Calculations on amorphous Hf59Al30Ta11 oxide with r2SCAN (remark: a learned potential made the glass) yield a total dielectric constant (electronic + ionic) of 15.4.
With r2SCAN+rVV10, we obtain for non-crystalline (In2O3)0.492(Ga2O3)0.203(MgO)0.305 (remark: a learned potential made the glass) a mass per unit volume of 6.044 g cm⁻³, a modulus of elasticity of 119 GPa, a mean cation coordination number of 5.23, an average nearest-neighbor bond length of 2.080 Å and a per-atom formation energy of -2.01 eV/atom.
Calculations on non-crystalline Hf0.68Ba0.32O0.74N0.63 with r2SCAN+rVV10 (remark: a learned potential made the glass) yield a mass per unit volume of 8.048 g cm⁻³, a modulus of elasticity of 92.6 GPa, a mean cation coordination number of 5.83, an average nearest-neighbor bond length of 2.368 Å and a per-atom formation energy of -2.62 eV/atom.
With r2SCAN, we obtain for non-crystalline (ZnO)0.528(In2O3)0.258(GeO2)0.214 (remark: a learned potential made the glass) a total dielectric constant (electronic + ionic) of 13.3.
Calculations on non-crystalline (ZnO)0.479(In2O3)0.198(SnO2)0.204(ZrO2)0.12 with r2SCAN (remark: a learned potential made the glass) yield a total dielectric constant (electronic + ionic) of 15.6.
Calculations on non-crystalline (TiO2)0.561(Ta2O5)0.252(Sc2O3)0.187 with r2SCAN (remark: a learned potential made the glass) yield a total dielectric constant (electronic + ionic) of 22.6.
Calculations on non-crystalline Si0.94Sr0.06O0.48N0.97 with r2SCAN with HSE06's shift (remark: a learned potential made the glass) yield a computed optical gap E_opt from Tauc extrapolation of 4.95 eV and a n at 633 nm of 1.868.
Calculations on non-crystalline (La2O3)0.471(ZrO2)0.529 with r2SCAN (remark: a learned potential made the glass) yield a total dielectric constant (electronic + ionic) of 27.0.
With r2SCAN with HSE06's shift, we obtain for non-crystalline (Al2O3)0.478(Y2O3)0.261(SiO2)0.157(HfO2)0.104 (remark: a learned potential made the glass) a computed optical gap E_opt from Tauc extrapolation of 5.97 eV and a n at 633 nm of 1.796.
Calculations on amorphous Si35N33H21C11 at 2.278 g/cm³ with r2SCAN+rVV10 (remark: a learned potential made the glass) yield a modulus of elasticity of 137 GPa, an average nearest-neighbor bond length of 1.796 Å, a per-atom formation energy of -0.571 eV/atom and a scalar pressure of -3.4 GPa.
Calculations on non-crystalline ZnO–In2O3 (87.6 mol% ZnO, 12.4 mol% In2O3) with r2SCAN with HSE06's shift (remark: a learned potential made the glass) yield a n at 633 nm of 2.153.
Calculations on amorphous silicon magnesium oxynitride (Mg/(Si+Mg) = 0.3, N/(N+O) = 0.44) with r2SCAN with HSE06's shift (remark: a learned potential made the glass) yield a computed optical gap E_opt from Tauc extrapolation of 5.37 eV and a n at 633 nm of 1.782.